Calculated properties

crystal  case  functional  remark  result
amorphous HfO2 with 6.7 OH/nm²  reaction O-[C6H12BO2]* + HfCl4 → O-HfCl3* + [C6H12BO2]Cl at a full inhibitor layer of pinacolborane (bound by HBpin + H* → BC6H12O2* + H2; 3.3 per nm²), less one molecule per cell,, 1.19 nm² supercell, gas pressure 10 Pa  transition-state theory on rev-vdW-DF2//r2SCAN+rVV10  not checked against measurements; one patch of a glass that a learned potential made; with estimated vibrations  decadic logarithm of the rate coefficient in s⁻¹ for reaction out of the adsorbed state at 250 °C 0.2
clean (111) surface of copper  reaction HfCl4 → HfCl3* + Cl* at a full inhibitor layer of CF3C2H4SH (bound by CF3C2H4SH → C3H4SF3* + ½ H2; 6.1 per nm²), 1.48 nm² supercell, gas pressure 10 Pa  transition-state theory on optB88-vdW//r2SCAN+rVV10  not checked against measurements; a higher saddle may lie on the way; a surface atom is drawn up, over an unknown barrier; an unconfirmed saddle; the product can fall back, so it assumes a further step that takes 1 s; with estimated vibrations  base-10 logarithm of the per-site net rate in s⁻¹ at 150 °C, assuming no competing reactions -40.9; base-10 logarithm of the per-site net rate in s⁻¹ at 250 °C, assuming no competing reactions -35.4; base-10 logarithm of the per-site net rate in s⁻¹ at 350 °C, assuming no competing reactions -31.7
β-Si3N4(0001) with 6.0 OH and 6.0 NH per nm², carrying the product of O-H* + RuCpEt(CO)2 → O-Ru(C5H5)(CO)2* + C2H6  reaction Ru(C5H5)(CO)2* + H2 → RuH(C5H5)(CO)2* + H* (with that H on an atom that held the fragment), 1.50 nm² supercell, gas pressure 10 Pa  transition-state theory on HSE06-D3(BJ)//r2SCAN+rVV10  not checked against measurements; a by-product's leaving isn't counted; a product has no bond to the surface, and might desorb; other bonds change too; the slab has a lower form  base-10 logarithm of the per-site net rate in s⁻¹ at 150 °C, assuming no competing reactions -13.7; base-10 logarithm of the per-site net rate in s⁻¹ at 250 °C, assuming no competing reactions -10.4; base-10 logarithm of the per-site net rate in s⁻¹ at 350 °C, assuming no competing reactions -8.2; base-10 logarithm of the per-site net rate in s⁻¹ at 450 °C, assuming no competing reactions -6.6
amorphous SiO2 after drying, with exposed, strained Si and a free OH coverage of 1.4 per nm²  reaction O-H* + Ru(tmm)(CO)3 → O-Ru(CO)3(tmm·H)* (Ru(tmm)(CO)3 = tricarbonyl(trimethylenemethane)ruthenium) at a full inhibitor layer of butanethiol (bound by BuSH → C4H9S* + H*; 0.7 per nm²), 1.45 nm² supercell, gas pressure 10 Pa  transition-state theory on HSE06-D3(BJ)//r2SCAN+rVV10  not checked against measurements; from a constrained structure, not a true saddle; one patch of a glass that a learned potential made; the product can fall back, so it assumes a further step that takes 1 s; the slab has a lower form; the true top may be higher; with estimated vibrations  base-10 logarithm of the per-site net rate in s⁻¹ at 150 °C, assuming no competing reactions -6.8; base-10 logarithm of the per-site net rate in s⁻¹ at 250 °C, assuming no competing reactions -6.4; base-10 logarithm of the per-site net rate in s⁻¹ at 350 °C, assuming no competing reactions -7.4
clean (0001) surface of ruthenium  reaction HfCl4 → HfCl3* + Cl* at a full inhibitor layer of p-toluidine (bound by toluidine → C7H8N* + ½ H2; 1.9 per nm²), A = 1.57 nm² per cell  optB88-vdW//r2SCAN+rVV10  not checked against measurements; the inhibitors move aside, over an unknown barrier  E(adsorbed products) − E(separated reactants) -1.41 eV
clean (110) surface of tungsten  reaction [C8H17S]* + HfCl4 → Cl* + [C8H17S]HfCl3 at a full inhibitor layer of 1-octanethiol (bound by OctSH → C8H17S* + ½ H2; 6.1 per nm²), A = 1.48 nm² per cell  optB88-vdW//r2SCAN+rVV10  not checked against measurements; the top may be a constrained point on the way into the layer  E_TS − E(separated reactants) 5.20 eV
pristine TiN(100)  reaction Ru(EtCp)(NC4H4) → C11H12NRu* + H* (by C-H scission, on the surface's metal atoms; Ru(EtCp)(NC4H4) = (ethylcyclopentadienyl)(pyrrolyl)ruthenium), 1.16 nm² supercell, gas pressure 10 Pa  transition-state theory on rev-vdW-DF2//r2SCAN+rVV10  this method missed its lab check on sticking probabilities; a lower, reacted state exists; a structure isn't fully relaxed  decadic logarithm of the rate coefficient in s⁻¹ for reaction out of the adsorbed state at 250 °C 3.8
Si(100)-(2×1), with one H on each dimer atom  reaction Ru(acac)2(CO)2 → RuC12H14O6* (in which the surface's Si-Si bond parts; Ru(acac)2(CO)2 = bis(acetylacetonato)dicarbonylruthenium), 2.36 nm² cell  ωB97M-V//r2SCAN+rVV10  r2SCAN+rVV10 missed its lab check on barriers  reaction barrier from the adsorbed state 2.69 eV; E_TS − E(separated reactants) 1.99 eV